Computed values

1. amorphous Si3N4 with 4.3 NH2 and 4.3 NH per nm², bis(ethylcyclopentadienyl)ruthenium adsorbed on a full inhibitor layer of butylamine (bound by BuNH2 → C4H11N*; 1.7 per nm²), 1.16 nm² cell, gas at 10 Pa: transition-state theory on rev-vdW-DF2//r2SCAN+rVV10 (remark: not checked against measurements; one patch of a glass that a learned potential made; the reference layer relaxed to a lower form; the slab has a lower form; with estimated vibrations) log10 of the equilibrium fractional coverage by the intact molecule at 250 °C, ignoring reactions -5.9
2. α-cristobalite SiO2(101) surface with a single-silanol density of 4.9 nm⁻², reaction O-H* + HfCl4 → O-HfCl3* + HCl, in-plane cell area 1.63 nm², pressure of the gas 10 Pa: transition-state theory on ωB97M-V//r2SCAN+rVV10 (remark: r2SCAN+rVV10 missed its lab check on sticking probabilities; a higher saddle may lie on the way) Arrhenius activation energy of the reaction from the adsorbed state at 250 °C 0.42 eV, log10 of the forward rate constant from the adsorbed state (s⁻¹) at 250 °C 8.8, log k_b (base 10, backward reaction, s⁻¹) at 250 °C 11.7, base-10 logarithm of the reactive sticking coefficient, 250 °C 0.0
3. a-InGaZnO4 (6.9 OH/nm²), surface Ga atom (bonded to 4 O, and to N of the adsorbate; 1.0 Å below the adsorbate-free surface's top heavy atom) beside the adsorbed product of the step O-H* + Hf(NMe2)4 → O-Hf(NMe2)3* + HNMe2, at a coverage of 0.86/nm²: r2SCAN ΔSCF on r2SCAN+rVV10 geometries (remark: its lab check passed, but had no case like this; one small patch, and a learned potential made the glass; the surface is metastable, as it has a lower form; its calibration, in a metal, may not carry over; the product may have lower forms) Ga 2p3/2 core-level binding energy (CLBE, from the surface's pre-adsorption vacuum level, aligned to one measured peak) 1121.86 eV
4. the reaction CHNH2* → NH2* + CH* on Ru(10-11): r2SCAN+rVV10//rev-vdW-DF2 (remark: the same calculation in rev-vdW-DF2 missed its lab check) forward activation barrier from the adsorbed reactant 0.87 eV
5. amorphous In-Ga-Zn oxide (In:Ga:Zn = 2:2:1), Zn atom (bonded to 4 O; 3.82 Å from the defect) at interstitial H (charge -1; as H on metal; nearest metals Zn at 1.9 Å, In at 1.9 Å, In at 2.1 Å, In at 3.2 Å and In at 3.3 Å): HSE06 on r2SCAN geometries (remark: such values missed their lab check; a learned potential made the glass; usually not the lowest form at this charge) C_Q(⁶⁷Zn) -6.4 MHz
6. clean (110) facet of Mo, reaction Mo(CO)6 → Mo(CO)6* (between the inhibitors) at a full inhibitor layer of 2,2,6,6-tetramethyl-3,5-heptanedione (enol) (bound by Hthd → C11H19O2* + ½ H2; 1.3 per nm²), 1.54 nm² supercell: optB88-vdW//r2SCAN+rVV10 (remark: not checked against measurements) reaction energy with the products still adsorbed, referenced to the separated reactants -3.64 eV
7. wurtzite GaN (P63mc), Cu_Ga, charge -1, spin 1/2, about Cs symmetry, nucleus: N with 3 Ga at 1.90 to 1.91 Å and 1 Cu at 2.05 Å, 2.05 Å from the atom with the most spin: PBEsol on HSE06 geometries (remark: not a gapped ground state in this method) isotropic part of the nitrogen-14 hyperfine tensor 3.18 MHz, axial part b of the ¹⁴N hyperfine interaction (A∥ = a_iso + 2b) 2.11 MHz, e²Qq/h (¹⁴N) -0.97 MHz, ∫(ρ↑ − ρ↓) dV over the atom's Voronoi cell 0.054 electrons
8. the gas-phase dissociative electron attachment e⁻ + SiCl4 → SiCl3 + Cl⁻: CCSD(T)//ωB97X-D3(BJ) (remark: not checked against measurements) E_th (thermochemical, 0 K) 1.16 eV
9. a-InGaZnO (In:Ga:Zn = 1:1:2), O atom (bonded to 1 In and 2 Zn at 1.89 to 2.03 Å), quenched sample no. 5, free of defects: LAK on r2SCAN geometries (remark: such values missed their lab check; a learned potential made the glass) ¹⁷O QCC (C_Q) 3.96 MHz
10. the gas-phase dissociative electron attachment e⁻ + SiH3(OMe) → SiH2(OMe)⁻ + H: B2GP-PLYP-D3(BJ)//ωB97X-D3(BJ) (remark: not checked against measurements) E_th (thermochemical, 0 K) 2.67 eV
11. gas-phase reaction Sr(C5Me5)2 + H2O → Sr(C5Me5)(OH) + C5Me5H: ωB97M-V//PBE0-D3(BJ) (remark: not checked against measurements) ΔH_rxn at 298 K 40.1 kJ mol⁻¹, Gibbs free energy of reaction at 298 K and 1 bar 32 kJ mol⁻¹, Gibbs free energy of reaction at 500 K and 1 bar 24 kJ mol⁻¹, Gibbs free energy of reaction at 700 K and 1 bar 15 kJ mol⁻¹
12. SiMe4 adsorbed on Si(111), with one CH3 on each top Si atom, non-dissociative adsorption, θ = 0.87 nm⁻²: RPBE-D3//r2SCAN+rVV10 (remark: not checked against measurements) adsorption energy (negative if bound) -0.29 eV
13. B33 HfPt, DFT-r2SCAN optimised structure, a_0 < c_0 < b_0: DFT (PBEsol) (remark: the lattice has imaginary phonons at 295 K in one or more functionals) resistivity–mean free path product for transport along a, constant-λ approximation 13.3 ×10⁻¹⁶ Ω m², ρλ along the b axis at constant λ 18.7 ×10⁻¹⁶ Ω m², ρλ along the c axis at constant λ 19.9 ×10⁻¹⁶ Ω m², resistivity scaling figure of merit ρλ (constant-λ approximation, from orientation-averaged σ) 16.8 ×10⁻¹⁶ Ω m²
14. all-amorphous Al2O3-on-InGaZnO4 stack, Ga atom (bonded to 5 O at 1.87 to 2.10 Å; 1.1 Å into the amorphous InGaZnO4 from the interface) in a stack: PBEsol ΔSCF on HSE06 geometries (remark: atoms' shifts narrowly missed their lab check; one small model of the interface) Ga 2p BE shift (reference: mean peak position inside the amorphous InGaZnO4 film) 0.25 eV, initial-state component of the gallium 2p chemical shift from the mean peak position inside the amorphous InGaZnO4 0.12 eV, final-state part of the Ga 2p CLS (vs. a-InGaZnO4 interior mean) 0.13 eV
15. gaseous antimony trihydride (SbH3), Sb atom (bonded to 3 H), isolated molecule: PBEsol ΔSCF on r2SCAN+rVV10 geometries (remark: its lab check passed, but lacked some of these elements; its calibration, in a metal, may not carry over) Sb 3d5/2 CEBE (vs. vacuum, calibrated to one measured line) 535.55 eV
16. the transition state of the gas-phase protolysis WCl6 + HN(CH3)2 → W(N(CH3)2)Cl5 + HCl, singlet path: ωB97X-D3(BJ) imaginary frequency magnitude 208 cm⁻¹, net charge of the first reactant fragment from Hirshfeld population analysis -0.17 e